First-principles data

Pca2₁ Hf₀.₅Zr₀.₅O₂ with 6.25% Lu on cation sites, compensated by vacancies on 1.56% of O sites, (111) film, biaxial strain ε = -2%, one quasi-random cation arrangement in a Hf₁₅Zr₁₅Lu₂O₆₃ cell
functional: PBEsol
remark: not checked against measurements
orientationally averaged static dielectric constant, clamped cell: 22.9
ε⊥ (static, normal to the film plane, fixed strain): 23.6
mean optical dielectric constant: 5.26
low-frequency dielectric constant along [100], the long axis, at constant strain: 19.9
low-frequency dielectric constant along [010], clamped cell: 24.2
κ along the polar axis c (static, fixed strain): 24.5

polar orthorhombic Pca21 phase of HfO₂ in which strontium replaces 6.25% of the cations, filling consecutive cation planes normal to c one at a time, and 3.12% of the oxygen atoms are removed for charge balance, unstrained Hf₃₀Sr₂O₆₂ supercell
functional: r2SCAN+rVV10
orientationally averaged static dielectric constant, clamped cell: 22.3
low-frequency dielectric constant along [100], the long axis, at constant strain: 19.9
low-frequency dielectric constant along [010], clamped cell: 22.3
κ along the polar axis c (static, fixed strain): 24.7

C-substituted Pca2₁ Hf₀.₅Zr₀.₅O₂, 3.12% of cation sites, no applied stress, one SQS realization with cell contents Zr₁₆Hf₁₅CO₆₄
functional: PBEsol
orientationally averaged static dielectric constant, clamped cell: 23.4
low-frequency dielectric constant along [100], the long axis, at constant strain: 21.0
low-frequency dielectric constant along [010], clamped cell: 24.7
κ along the polar axis c (static, fixed strain): 24.5

polar orthorhombic ZrO₂ (space group Pca2₁), (001) layer biaxially strained by -3%
functional: LDA
remark: not checked against measurements
orientationally averaged static dielectric constant, clamped cell: 22.7
ε⊥ (static, normal to the film plane, fixed strain): 24.9
mean optical dielectric constant: 5.52
low-frequency dielectric constant along [100], the long axis, at constant strain: 19.5
low-frequency dielectric constant along [010], clamped cell: 23.8
κ along the polar axis c (static, fixed strain): 24.9

Sc/P co-substituted Pca2₁ Hf₀.₅Zr₀.₅O₂ (Sc on 3.12% of cation sites, P on 3.12% of cation sites), no applied stress, one SQS realization with cell contents Hf₁₅Zr₁₅ScPO₆₄
functional: r²SCAN
orientationally averaged static dielectric constant, clamped cell: 24.0
low-frequency dielectric constant along [100], the long axis, at constant strain: 20.5
low-frequency dielectric constant along [010], clamped cell: 25.2
κ along the polar axis c (static, fixed strain): 26.4

Sc/Ta co-substituted Pca2₁ ZrO₂ (Sc on 6.25% of cation sites, Ta on 6.25% of cation sites), no applied stress, one SQS realization with cell contents Zr₂₈Sc₂Ta₂O₆₄
functional: r²SCAN
orientationally averaged static dielectric constant, clamped cell: 26.1
low-frequency dielectric constant along [100], the long axis, at constant strain: 22.0
low-frequency dielectric constant along [010], clamped cell: 28.3
κ along the polar axis c (static, fixed strain): 27.8

monoclinic (P21/c) ZrO2 with Gd on 6.25% of the cation sites, Ce on 3.12% of the cation sites and compensating vacancies on 1.56% of the O sites, stress-free, one quasi-random Zr29Gd2CeO63 cell
functional: HSE06
orientationally averaged static dielectric constant, clamped cell: 20.1
lowest principal clamped static permittivity ε^S: 17.3
intermediate principal static dielectric constant at constant strain: 20.8
maximum principal value of the clamped static dielectric tensor (constant strain): 22.2

tetragonal (P42/nmc) Hf0.5Zr0.5O2, clamped to the polar phase's (001) plane at 0% biaxial strain, in its own lowest orientation, one quasi-random Hf16Zr16O64 cell
functional: r2SCAN+rVV10
remark: this method missed its lab check
orientationally averaged static dielectric constant, clamped cell: 65.5
static permittivity normal to the film at fixed strain, with its fourfold axis in the film's plane: 91.2
lowest principal clamped static permittivity ε^S: 17.3
intermediate principal static dielectric constant at constant strain: 87.5
maximum principal value of the clamped static dielectric tensor (constant strain): 91.6

rutile TiO₂ supercell (16 formula units) with 1 Ga and 1 Ta substituting for Ti atoms, lowest arrangement found, stress-free, space group Fmmm, the ideal rutile cell's axes a ≤ b, single domain at 0 K and fixed strain
functional: LDA
remark: the same calculation in r2SCAN+rVV10 missed its lab check; functionals disagree over twofold along one direction; undoped rutile TiO2 comes out much too soft
Tr(ε_static)/3: 212
static dielectric tensor component εaa: 191
static permittivity εb: 191
c-axis static dielectric constant: 253

t-phase ZrO₂ (P42/nmc) with 6.25% Y (cation-site basis) and 1.56% compensating O vacancies (O-site basis), in-plane lattice fixed to the polar phase's (001) plane at 0% biaxial strain, most stable orientation of this phase, one Zr₃₀Y₂O₆₃ special quasirandom structure
functional: LDA
remark: the same calculation in r2SCAN+rVV10 missed its lab check
orientationally averaged static dielectric constant, clamped cell: 40.6
static permittivity normal to the film at fixed strain, with its fourfold axis in the film's plane: 50.2
lowest principal clamped static permittivity ε^S: 21.7
intermediate principal static dielectric constant at constant strain: 47.0
maximum principal value of the clamped static dielectric tensor (constant strain): 53.1

monoclinic P21/c HfO₂ with 6.25% Al substitution on the cation sublattice and, on the O sublattice, 1.56% charge-compensating plus 3.12% uncompensated vacancies, no applied stress, one SQS realization with cell contents Hf₃₀Al₂O₆₁
functional: LDA
remark: not checked against measurements
orientationally averaged static dielectric constant, clamped cell: 17.3
mean optical dielectric constant: 5.29
lowest principal clamped static permittivity ε^S: 14.3
intermediate principal static dielectric constant at constant strain: 17.8
maximum principal value of the clamped static dielectric tensor (constant strain): 19.8

8-formula-unit perovskite SrTiO₃ cell containing 1 In in place of Ti and 1 H on interstitial sites, lowest-energy config. found, stress = 0, SG P1, pseudocubic a ≤ b ≤ c, single domain, 0 K, const. strain
functional: r2SCAN+rVV10 with PBEsol's Born charges and ε∞
remark: this method missed its lab check; the cell is polar, so this may be a frozen ferroelectric's response; omits the quantum motion that keeps real SrTiO3 non-polar
Tr(ε_static)/3: 85.9
static dielectric tensor component εaa: 79.2
static permittivity εb: 143
c-axis static dielectric constant: 35.4

monoclinic (P21/c) ZrO2 with Ce on 6.25% of the cation sites, clamped to the polar phase's (111) plane at +2% biaxial strain, in its own lowest orientation, one quasi-random Zr30Ce2O64 cell
functional: PBEsol
remark: not checked against measurements
orientationally averaged static dielectric constant, clamped cell: 23.3
clamped static out-of-plane κ for a long axis about 55° and a 2-fold axis about 55° to the film normal, the normal lying in the obtuse angle: 23.9
mean optical dielectric constant: 5.64
lowest principal clamped static permittivity ε^S: 19.8
intermediate principal static dielectric constant at constant strain: 24.4
maximum principal value of the clamped static dielectric tensor (constant strain): 25.6

monoclinic (P21/c) Hf0.5Zr0.5O2 with Ga on 6.25% of the cation sites and compensating vacancies on 1.56% of the O sites, clamped to the polar phase's (111) plane at +2% biaxial strain, in its own lowest orientation, one quasi-random Hf15Zr15Ga2O63 cell
functional: r²SCAN
remark: not checked against measurements
orientationally averaged static dielectric constant, clamped cell: 21.7
clamped static out-of-plane κ for a long axis about 55° and a 2-fold axis about 55° to the film normal, the normal lying in the obtuse angle: 22.0
mean optical dielectric constant: 4.79
lowest principal clamped static permittivity ε^S: 19.0
intermediate principal static dielectric constant at constant strain: 20.9
maximum principal value of the clamped static dielectric tensor (constant strain): 25.3

polar orthorhombic (Pca21) ZrO2 with Gd on 3.12% of the cation sites and Nb on 3.12% of the cation sites, stress-free, one quasi-random Zr30GdNbO64 cell
functional: r²SCAN
orientationally averaged static dielectric constant, clamped cell: 26.6
low-frequency dielectric constant along [100], the long axis, at constant strain: 22.3
low-frequency dielectric constant along [010], clamped cell: 28.8
κ along the polar axis c (static, fixed strain): 28.6

lanthanum-doped ZrO₂, monoclinic P21/c polymorph, 6.25% cation-site substitution, 1.56% of O sites vacant as compensation, in-plane lattice fixed to the polar phase's (001) plane at -1% biaxial strain, most stable orientation of this phase, one Zr₃₀La₂O₆₃ special quasirandom structure
functional: r²SCAN
remark: not checked against measurements
orientationally averaged static dielectric constant, clamped cell: 20.5
clamped out-of-plane static dielectric constant with the long axis normal to the film and the 2-fold axis in-plane: 17.5
mean optical dielectric constant: 4.86
lowest principal clamped static permittivity ε^S: 17.3
intermediate principal static dielectric constant at constant strain: 21.9
maximum principal value of the clamped static dielectric tensor (constant strain): 22.4